| formula | case | functional | remark | result |
|---|---|---|---|---|
| AlN(0001), with NH2 on three in four of the top Al atoms and NH3 on the rest | reaction N-H* + MoOCl4 → N-MoOCl3* + HCl, 1.00 nm² cell, gas at 10 Pa | transition-state theory on r2SCAN+rVV10 | this method missed its lab check on sticking probabilities; other bonds change too; the adsorbed by-product has given its proton to another atom; the polar slab has an unscreened field | log10(k_rev/s⁻¹) at 250 °C 3.6 |
| isolated system of one neutral iron atom and one neutral antimony atom | lowest-energy state found, ratio of the interatomic potential to the unscreened nuclear repulsion | scalar-relativistic r2SCAN | not checked against measurements | interatomic screening function at 0.7 Å separation 0.0232; interatomic screening function at 0.8 Å separation 0.0163; interatomic screening function at 0.9 Å separation 0.0118; interatomic screening function at 1 Å separation 0.00843; interatomic screening function at 1.1 Å separation 0.00592; interatomic screening function at 1.2 Å separation 0.00414 |
| 5-layer stack of MoS2 in AbA BcB CaC BcB CbC stacking | site letters run upward through the stack, cations lowercase and anions uppercase | LDA | not checked against measurements | absolute VBM position (referenced to the vacuum above) -5.383 eV; conduction band edge Ec relative to the vacuum level on the upper side -4.587 eV |
| the reaction RhF2* + H* → RhF* + HF* on Al/Rh-terminated RhAl(110) | - | r2SCAN+rVV10//rev-vdW-DF2 | this method puts whole depositions too far uphill | reaction energy with each species adsorbed separately 1.47 eV |